Within PBEsol, tetragonal indium(II) sulfide (space group No. 140) is found to have a lowest optical phonon at the zone centre (negative if imaginary) of -43.93 cm⁻¹.
A sheet of InGaSSe (-0.75% biaxial strain in its plane) was studied in SevenNet-0 (machine-learned potential), where its lowest optical phonon at the zone centre (negative if imaginary) equals 33.86 cm⁻¹.
monoclinic YInGa2N4 (space group No. 8) was studied in PBE, where its lowest optical phonon at the zone centre (negative if imaginary) equals -257.2 cm⁻¹.
monoclinic TiPt2CoSi4 (space group No. 6) was studied in MACE-MPA-0 (machine-learned potential), where its lowest optical phonon at the zone centre (negative if imaginary) equals 75.32 cm⁻¹.